First-principles data

## VHTe₂ (space group R3m, rhombohedral)
r²SCAN+rVV10 results
V/N: 19 Å³/atom

## Sc2Pt2In (space group P4/mbm)
r2SCAN results
bulk elastic modulus: 126 GPa

## CsTlGeSe₂S (space group P1̄, triclinic)
r²SCAN+rVV10 results
average QTAIM atomic volume of Cs: 38.0 Å^3
average QTAIM atomic volume of Tl: 33.0 Å^3
average QTAIM atomic volume of Ge: 14.5 Å^3
average QTAIM atomic volume of Se: 38.0 Å^3
average QTAIM atomic volume of S: 31.3 Å^3

## Pt2CdGe (space group Pmmn)
r2SCAN results
Fermi-level density of states g(E_F) in the presence of SOC: 0.29 per eV per atom